Simulation summary

According to optB86b-vdW, Mg$_{2}$Pt$_{9}$Ni (space group #123) has an atomic volume of 15 A^3/atom.